Computed values

crystal; case; method; electronic DOS in a window of about ±0.2 eV centered on the Fermi energy [states/eV per atom]
NbSSe; two-dimensional (2D) nanosheet, uniaxial strain εyy = -0.75%, y in-plane and ⊥ shortest lattice vector; RPBE+SOC; 0.919